DFT results

## ZnSbP in I212121
PBEsol results
cell volume per atom: 22 Å³ per atom

## intermetallic Zr2TiCu2In3 in Amm2
PBEsol results
magnetic moment per atom: 0.0 Bohr magnetons per atom

## intermetallic ScAl3Ir4 in Im-3m
PET-OMAD-S (machine-learned potential) results
transverse wave speed c_T in a polycrystalline solid: 2.943 km/s
Debye temperature (elastic): 404.5 K

## CuAg2C3N3S3 in Cm, ε_biax = +3.6% in the (001) plane
HSE12s results
cell volume per atom: 23 Å³ per atom

## SiCN2 in Pmn21
PBEsol+D3 results
electron effective mass: 0.60 m0

## intermetallic Mg2ScCu3 in P4/mmm
MACE-MPA-0 (machine-learned potential) results
bulk elastic modulus: 67 GPa

## barium gold phosphide BaAuP in I41md
HISS+SOC results
calculated smallest valence-to-conduction band gap at the same k-point: 0.183 eV

## SnSi2Ge3 in I-4m2, -1% uniaxial strain parallel to [001]
HSE06 results
calculated smallest valence-to-conduction band gap at the same k-point: 0.753 eV